Calculated properties

Within DFT-HSE06, magnesium-site molybdenum in chalcopyrite magnesium silicon diphosphide (10% Mo-doped) is found to have a calculated electronic gap between occupied and empty levels of 1.055 eV.